DFT results

Task: estimate the LDA result for a neutral Li interstitial in GeSiO4 (C2221) (24-atom cell, from the pure elements) (remark: doubtful: it includes the strain energy of another functional's geometry).
Answer: formation energy -0.88 eV

Q: What does optB88-vdW give for Al2Cu (0001) (P-3m1, #164) (18.7 Å thin film) (remark: doubtful: it includes the strain energy of another functional's geometry)?
A: The specific surface energy is 1.21 J m-2.

Task: estimate the PBE result for the point defect Ag(Pb) in PbSn (R-3m, #166) (1 in every 16 substituted) (remark: doubtful: it includes the strain energy of another functional's geometry).
Answer: energy of substitution -0.06 eV

Task: estimate the PBE+D3(BJ) result for a neutral Mn-on-Te antisite in MnBi2Se2Te2 (R-3m) (28-atom cell, from the pure elements).
Answer: formation energy 2.11 eV

Task: estimate the rev-vdW-DF2 result for the neutral point defect Vac(C) in B2C2Y (P4/mbm, #127) (40-atom cell, chemical potentials of the pure elements) (remark: doubtful: it includes the strain energy of another functional's geometry).
Answer: formation energy 3.44 eV

Task: estimate the LDA result for the neutral point defect Al(Cu) in Al4CoCu (P4/mmm, #123) (simulation box of 24 atoms).
Answer: electronic density of states near the Fermi level (within about 0.4 eV) 0.444 states/eV per atom

Q: What does PBE give for the point defect Cd(In) (site 1 of 5) in AlIn5Sb6 (Cm, #8) (10% Cd substitution)?
A: The computed energy gap between occupied and unoccupied states is 0.000 eV.

Q: What does PET-OMat-S+D3(BJ) (machine-learned potential) give for Ag3Cl4Li (C2/m, #12)?
A: The G_Hill is 10.31 GPa and the Young's modulus (Voigt–Reuss–Hill average) is 28.69 GPa.

Q: What does PBEsol give for FeNiB (Ima2)?
A: The magnetic moment per atom is 0.68 Bohr magnetons per atom.

Q: What does PET-OMat-S (machine-learned potential) give for CuNiS2Se2 (110) (P2/m, #10) (5.8 Å thin film)?
A: The specific surface energy is 0.15 J m-2.

Q: What does revPBE give for a sheet of BN (P-6m2) (1 layer)?
A: The VBM depth below vacuum is 5.73 eV.

Q: What does PBE give for AgCuS2 (010) (P21/c, #14) (4.7 Å thin film)?
A: The workfunction is 5.95 eV.

Task: estimate the HSE06 result for a two-dimensional crystal of HSi3 (outermost H replaced by Cl).
Answer: computed electronic band gap 1.62 eV

Q: What does revPBE give for the (001) surface plane of indium monobismuthide (InBi) (P4/nmm, #129) (19.6 Å thin film) (remark: doubtful: it includes the strain energy of another functional's geometry)?
A: The specific surface energy is 0.08 J m-2.

Q: What does vdW-DF-cx give for a (110)-oriented film of boron monophosphide (BP) (slab thickness of about 10 Å)?
A: The E_vac − E_CBM is 5.00 eV.

Task: estimate the PBEsol result for Al3PAsSb (P3m1) (remark: doubtful).
Answer: static dielectric constant 12.1

Task: estimate the PET-MAD-S 1.6 (machine-learned potential) result for C2Ru (Pmmn, #59).
Answer: formation energy from the elements 0.48 eV per atom

Q: What does vdW-DF-cx give for ilmenite cadmium metastannate (0001) (20.0 Å thin film)?
A: The VBM depth below vacuum is 6.33 eV.

Task: estimate the rVV10 result for Ba2O6PbSn (100) (I4/m, #87) (11.8 Å thin film).
Answer: computed minimum vertical band gap 0.330 eV

Q: What does LDA give for HfN2Nb (11-20) (P-3m1, #164) (7.5 Å thin film)?
A: The computed electronic band gap is 0.00 eV.

Task: estimate the PW91 result for a neutral Nb-on-Ta antisite in TaNb3C4 (Pm-3m) (32-atom cell, from the pure elements) (remark: doubtful: it includes the strain energy of another functional's geometry).
Answer: formation energy 0.06 eV

Task: estimate the r2SCAN result for a neutral Te vacancy (site 3 of 5) in MgZn4Te5 (Cm) (30-atom cell).
Answer: average outward breathing displacement of the defect's nearest neighbours -0.324 Å and maximum host-atom displacement Δr_max 0.519 Å

Q: What does PET-OMAD-S+D3(BJ) (machine-learned potential) give for SSe5Zr3 (Cm, #8)?
A: The formation energy from the elements is -1.38 eV per atom.

Task: estimate the PBE+D3(BJ) result for the neutral point defect Vac(Ga) in ordered Ga0.75Al0.25N (P-43m, #215) (32-atom cell, chemical potentials of the pure elements) (remark: doubtful: it includes the strain energy of another functional's geometry).
Answer: formation energy 7.23 eV